Calculated properties

We ran DFT (r2SCAN) on Ag substituting for Ru in SrRuIrSi2 (I-4m2) (1 in 5) and found that its density of states within about 0.4 eV of the Fermi level is 0.348 states/eV per atom.
We ran DFT-LDA on LaMo2Si2C (P4/mmm) and found that its density of states within about 0.4 eV of the Fermi level is 0.534 states/eV per atom.
When a zirconium dopant on a titanium site (Zr_Ti) (site 1 of 2) in Ti2NbMo3N6 (R3, #146) (1 in 8) is calculated with DFT (r2SCAN), the density of states within about 0.4 eV of the Fermi level is 0.347 states/eV per atom.
We ran rev-vdW-DF2 on an antimony dopant on a bismuth site (Sb_Bi) in Zr2BiAs (P63/mmc, #194) (1 in 8) and found that its density of states within about 0.4 eV of the Fermi level is 0.355 states/eV per atom.
We ran BEEF-vdW on HfNb2Mo3 (P4/mmm, #123) and found that its density of states within about 0.4 eV of the Fermi level is 1.056 states/eV per atom.
We ran r2SCAN+rVV10 on a copper dopant on a cobalt site (Cu_Co) (next to 8 Co and 4 Ir) in Ir3Co5 (I4/mmm, #139) (1 in 20) and found that its density of states within about 0.4 eV of the Fermi level is 0.991 states/eV per atom, its spin polarisation near the Fermi level is -37.32 %, its net spin moment of the cell is 47.2 μB and its largest spin moment on one atom is 2.104 μB.
We ran r2SCAN+rVV10 on a neutral Co vacancy (next to 2 Co, 4 Fe, 4 Ni and 2 Pt) in Fe2Co2PtNi3 (Pmm2) (32-atom cell) and found that its density of states within about 0.4 eV of the Fermi level is 0.627 states/eV per atom, its spin polarisation near the Fermi level is -58.21 %, its net spin moment of the cell is 47.48 μB and its largest spin moment on one atom is 3.286 μB.
When Cl substituting for O (site 3 of 3) in Ag9Ge2O8I (C2/m) (1 in 16) is calculated with hybrid DFT (HSE06), the density of states within about 0.4 eV of the Fermi level is 0.047 states/eV per atom.
When a neutral vacant rhodium site (Va_Rh) in Ru4Rh3 (P63/m, #176) (28-atom cell) is calculated with MS-PBEl, the density of states within about 0.4 eV of the Fermi level is 1.003 states/eV per atom.
We ran DFT (r2SCAN) on Hf substituting for Sc in ScZnGaAl (Pmmm) (1 in 8) and found that its density of states within about 0.4 eV of the Fermi level is 0.284 states/eV per atom.
When Ag4SnBi (F-43m) is calculated with DFT (PBEsol), the density of states within about 0.4 eV of the Fermi level is 0.319 states/eV per atom.
When an arsenic dopant on a niobium site (As_Nb) in WC-type NbN (P-6m2, #187) (1 in 18) is calculated with rev-vdW-DF2, the density of states within about 0.4 eV of the Fermi level is 0.143 states/eV per atom.
When a neutral zirconium interstitial (Zr_i) in Zr3TiWSi3 (P-6c2, #188) (32-atom cell) is calculated with hybrid DFT (HSE06), the density of states within about 0.4 eV of the Fermi level is 0.394 states/eV per atom.
In experiments on MnCo2Sn (Fm-3m), the ordered moment is 3.6 μB (L2_1, for Mn). We ran DFT (r2SCAN) on MnCo2Sn (Fm-3m) and found that its density of states within about 0.4 eV of the Fermi level is 0.474 states/eV per atom, its spin polarisation near the Fermi level is 15.63 % and its largest spin moment on one atom is 3.285 μB.
When Ti2PtPd (Cmmm, #65) is calculated with HSEsol, the density of states within about 0.4 eV of the Fermi level is 0.802 states/eV per atom.
We ran DFT-LDA on Ga substituting for Rh in Sr3RhN3 (P63/m) (1 in 4) and found that its density of states within about 0.4 eV of the Fermi level is 0.592 states/eV per atom.
We ran hybrid DFT (HSE06) on a neutral aluminum-on-calcium antisite (Al_Ca) (20-fold site) in Ca3Pt7Al2 (C2/m, #12) (36-atom cell) and found that its density of states within about 0.4 eV of the Fermi level is 0.288 states/eV per atom.
We ran MS0 on Sc3RhNi2SiGe2 (Amm2, #38) and found that its density of states within about 0.4 eV of the Fermi level is 0.478 states/eV per atom.
When FeRh4ZnSnPb (I-4m2, #119) is calculated with hybrid DFT (HSE06), the density of states within about 0.4 eV of the Fermi level is 0.292 states/eV per atom, the spin polarisation near the Fermi level is -30.57 % and the largest spin moment on one atom is 3.651 μB.
We ran BEEF-vdW on an antimony dopant on a silicon site (Sb_Si) in Nb4SiC2 (Cmcm, #63) (1 in 6) and found that its density of states within about 0.4 eV of the Fermi level is 0.447 states/eV per atom.
When P substituting for C (next to 3 Nb, 1 Ta and 2 Ti) in TiNb4TaC6 (P1) (1 in 18) is calculated with hybrid DFT (HSE06), the density of states within about 0.4 eV of the Fermi level is 0.264 states/eV per atom.
We ran SCAN+rVV10 on TiMo5Ir2 (P-4m2) and found that its density of states within about 0.4 eV of the Fermi level is 0.903 states/eV per atom.
When Fe substituting for Si in CsCl-type RuSi (Pm-3m) (1 in 16) is calculated with DFT (r2SCAN), the density of states within about 0.4 eV of the Fermi level is 0.172 states/eV per atom, the spin polarisation near the Fermi level is -6.90 %, the net spin moment of the cell is 4.293 μB and the largest spin moment on one atom is 3.384 μB.
When Nb substituting for Hf (6-fold site) in Hf3Si2 (P4/mbm) (2.78% Nb) is calculated with DFT (PBEsol), the density of states within about 0.4 eV of the Fermi level is 0.629 states/eV per atom.